Within DFT-PBEsol, neutral Al on the In site in Al<sub>2</sub>InScO<sub>6</sub> [No. 146] (40-atom cell, from the pure elements) is found to have an E<sub>form</sub> of -3.2 eV.
Within HSE06@PBE, AgYTe<sub>2</sub>(100) [No. 113] (6.9 Å film) is found to have a computed VBM–CBM gap of 2.1 eV.
orthorhombic Ni<sub>2</sub>Ge(001) (14.6 Å film) was studied in DFT-PBE, where its work function Φ equals 4.5 eV.
Within DFT-PBE, AgLiH<sub>3</sub>(11-20) [No. 161] (10.0 Å film) is found to have a work function Φ of 4.3 eV.
Within PBE+rVV10L, PtNiGe2 [P21/m] (remark: doubtful: it includes the strain energy of another functional's geometry) is found to have an enthalpy of formation of -0.4 eV/atom.
Nb<sub>3</sub>Te<sub>4</sub>(0001) [No. 176] (3.7 Å film) was studied in DFT-PBE, where its surface energy equals 0.4 J m⁻².
Within DFT-r2SCAN, orthorhombic BaCl<sub>2</sub>(010) (9.4 Å film) is found to have a conduction band minimum below the vacuum level of 1.2 eV.
Within DFT-PBEsol, a neutral O vacancy (site 5 of 8) in HfTi3O8 [Pm] (24-atom cell, from the pure elements) (remark: doubtful) is found to have an E<sub>form</sub> of 6.0 eV.
Te-site As (next to 3 Sb) in GeSb<sub>2</sub>Te<sub>4</sub> [No. 160] (1 in 16) was studied in rev-vdW-DF2, where its lattice parameter along the a axis equals 4.236 Å, its lattice parameter c equals 41.22 Å, its mean dopant–neighbour distance over the 3 closest atoms equals 2.785 Å and its per-atom volume change ΔV/V<sub>0</sub> equals -2.102 %.
In experiments on SnS2 (P-3m1), the ionisation energy is 6.44 eV (single crystal, 300 K, slight surface contamination, possible band bending, XPS). Within optB88-vdW, a 2D form of 2H-SnS<sub>2</sub> [No. 164] (4 layers) is found to have a valence band maximum below the vacuum level of 6.7 eV.
Within DFT (LDA), Hf-site In (site 2 of 2) in ZrHf<sub>3</sub>O<sub>8</sub> [No. 25] (1 in 6) (remark: doubtful) is found to have a total magnetic moment per cell of 0.008 Bohr magnetons and a maximum site-projected spin moment of 0.001 Bohr magnetons.
The (100) surface of SrLaGaO4 [I4mm] (5.8 Å film) was studied in LAK, where its conduction band minimum below the vacuum level equals 1.7 eV.
Within DFT-PBEsol, a (110) film of InTe (about 13 Å thick, with Ga for the outermost In) is found to have a mean nearest-neighbour distance of 2.950 Å, a thickness between the outermost atoms of 10.72 Å and a nearest-neighbour distance from a substitution site to the rest of the slab of 2.925 Å.
Within DFT-PBEsol, O-site N (4-fold site) in monoclinic LiBO<sub>2</sub> (1 in 16) is found to have a substitution energy of 5.3 eV.
Ta<sub>3</sub>CN<sub>2</sub>(010) [No. 8] (7.4 Å film) was studied in SevenNet-l3i5 (machine-learned potential), where its surface energy equals 2.6 J m⁻².
Within PBE+D3(BJ), a 2D form of Bi<sub>2</sub>SeS<sub>2</sub> [No. 6] (2 layers) is found to have an electron effective mass m* of 0.14 mₑ.
A neutral vacant Hf site in FeB-type HfSi (32-atom cell, Hf-rich) was studied in PET-OMat-S (machine-learned potential), where its E<sub>form</sub> equals 3.4 eV.
Within DFT (LDA), AlGaNAs(11-20) [No. 156] (3.5 Å film) is found to have a valence band maximum below the vacuum level of 5.4 eV.
AlYLiSi<sub>2</sub>(100) [No. 44] (4.0 Å film) was studied in DFT-PBEsol (remark: doubtful: it includes the strain energy of another functional's geometry), where its surface energy equals 1.1 J m⁻².
Experimentally, Cs2O (R-3m) has an electron affinity of 0.6 eV (n-type). Within HSEsol, anti-CdCl2-type Cs<sub>2</sub>O(11-20) [No. 166] (4.1 Å film) is found to have a conduction band minimum below the vacuum level of 0.9 eV.
Measurements on Ga0.75Al0.25As (alloy, F-43m) find a band gap of 1.81 eV (film, 300 K, direct, reflectivity). The (010) surface of Ga3AlAs4 [Cm] (4.0 Å film) was studied in PBE0@PBE, where its computed VBM–CBM gap equals 3.2 eV.
A neutral H interstitial defect in β-InCl (24-atom cell, Cl-rich) was studied in DFT-PBE (remark: doubtful), where its E<sub>form</sub> equals 1.2 eV.
The (100) surface of Pt2InAs [Pmn21] (7.4 Å film) was studied in DFT (LDA), where its mean density of states in a window of roughly ±0.2 eV centred on E<sub>F</sub> equals 0.376 states/eV per atom.
Within DFT-r2SCAN, Si-site Ga (site 2 of 4) in Si<sub>6</sub>C<sub>5</sub>Ge [No. 25] (16.7% Ga) is found to have a lattice parameter along the a axis of 3.133 Å, a unit cell dimension b of 9.782 Å, a lattice parameter c of 4.660 Å, a mean dopant–neighbour distance over the 3 closest atoms of 1.993 Å and a per-atom volume change ΔV/V<sub>0</sub> of 2.334 %.